formula; space group; system; functional; ΔEf [eV/atom]; expt.
Zr2Ag; I4/mmm, tetragonal; -; r2SCAN meta-GGA; -0.10; -
CuGeAsTe; I2_12_12_1, orthorhombic; -; HSE06 hybrid DFT; -0.10; -
Ti2Si; I4/mcm, tetragonal; -; r2SCAN meta-GGA; -0.71; -
Sc3GaO6; Ia-3, cubic; no spin; r2SCAN+rVV10; -3.43; -
Sn4As3; R-3m, rhombohedral; -; r2SCAN meta-GGA; -0.05; -
α-cesium fluorosulfinate; -; -; r2SCAN+rVV10; -1.97; -
ZrAsS; P4/nmm; -; r2SCAN+rVV10; -1.33; -
Nb6FeRh; Pm-3, cubic; -; r2SCAN meta-GGA; -0.15; -
La4Ir2I; R-3m, rhombohedral; -; r2SCAN+rVV10; -0.95; -
Sr9Sn3O2; P4/mmm, tetragonal; -; r2SCAN+rVV10; -1.37; -
Ca4Ni3C5; C2/m, monoclinic; -; r2SCAN meta-GGA; -0.26; -
ZrFe3Co3Ga6; P-1; -; r2SCAN meta-GGA; -0.28; -
BaSr(O2)2; C2/m, monoclinic; -; r2SCAN0; -2.03; -
La3CO2; Immm, orthorhombic; -; r2SCAN meta-GGA; -2.17; -
orthorhombic dysprosium orthoaluminate; -; -; r2SCAN+rVV10; -3.74; formation enthalpy -1794.6 kJ/mol, or -3.72 eV/atom (perovskite, 298 K)
Ge23SbO48; C2, monoclinic; -; r2SCANh; -1.73; -
B2 LuAg; -; -; r2SCAN meta-GGA; -0.31; -
UNi6Ge4; P-6m2, hexagonal; -; r2SCAN meta-GGA; -0.36; -
Ba2MgC6O6N6; R-3, rhombohedral; -; r2SCAN meta-GGA; -1.32; -
Sc2Zr3C4; C2/m, monoclinic; -; r2SCAN meta-GGA; -0.84; -
Mg3Si4O10(OH)2; P-1; -; r2SCAN+rVV10; -2.84; formation enthalpy -5897.4 kJ/mol (talc, 298 K, from the elements, adjusted for consistency with phase equilibria)
Ba8Ca7CdMo8F56; P1, triclinic; -; r2SCAN+U; -3.58; -
KCuTiTe3; P2_1/m, monoclinic; -; r2SCAN+rVV10; -0.81; -
Bi7TiSb24S48; Cm, monoclinic; -; r2SCAN+rVV10; -0.36; -
ZrAg20Au15; Pmm2, orthorhombic; -; r2SCAN meta-GGA; -0.07; -
Mg3Ga2S6; R-3m, rhombohedral; -; r2SCAN meta-GGA; -1.29; -
Li5NbO5; C2/m; -; r2SCAN meta-GGA; -2.46; -
VSn2; Fddd, orthorhombic; no spin; r2SCAN+rVV10; -0.07; -
PdTl2As; R3m, rhombohedral; -; r2SCAN meta-GGA; -0.19; -
BaCuTe2; P4/nmm; -; r2SCAN meta-GGA; -1.08; -
Ag8Hg16PdIn7Se32; P1, triclinic; -; r2SCAN+rVV10; -0.31; -
Tl2Cu2SnTe4; Fmm2; -; r2SCAN+rVV10; -0.22; -